Computed values

Task: estimate the rev-vdW-DF2 result for OH adlayer on Al-terminated RuAl(100) (surface cell area 1.07 nm²) (remark: not checked against measurements).
Answer: average formation energy per adsorbate with respect to H₂O and H₂ gases, 0.9 adsorbates/nm² -1.37 eV, average formation energy per adsorbate with respect to H₂O and H₂ gases, 3.7 adsorbates/nm² -1.54 eV, average formation energy per adsorbate with respect to H₂O and H₂ gases, 5.6 adsorbates/nm² -1.54 eV, average formation energy per adsorbate with respect to H₂O and H₂ gases, 7.4 adsorbates/nm² -1.44 eV and average formation energy per adsorbate with respect to H₂O and H₂ gases, 14.9 adsorbates/nm² -1.16 eV

Q: What does a collision-limit estimate on PBE0-D3(BJ) give for the gas-phase reaction [Al(NHMe)3]2 → 2 Al(NHMe)3 (remark: not checked against measurements)?
A: The maximum possible log10 k∞ at 200 °C, k∞ in s⁻¹ is -4.8, the maximum possible log10 k∞ at 300 °C, k∞ in s⁻¹ is -0.5 and the maximum possible log10 k∞ at 400 °C, k∞ in s⁻¹ is 2.6.

Task: estimate the r2SCAN+rVV10 result for one Sc atom on free-standing monolayer 1H-MoSe2 with one Se vacancy in the upper face (remark: not checked against measurements).
Answer: E_a for penetration of the sheet from above, from the landing site 3.83 eV and E_a for penetration of the sheet from below, from the landing site 1.27 eV

Task: estimate the PBEsol result for polar orthorhombic (Pca21) ZrO2 with Ge on 6.25% of the cation sites ((001) film at -2% biaxial strain, one quasi-random Zr30Ge2O64 cell) (remark: not checked against measurements).
Answer: mean static dielectric constant at fixed strain 25.5, film k value (static, out-of-plane, fixed strain) 29.8, orientationally averaged ε_∞ 5.48, static dielectric constant for E ∥ a (long axis), clamped cell 20.5, constant-strain static dielectric constant, b-axis component 26.3 and ε_33^S (static, polar axis c) 29.8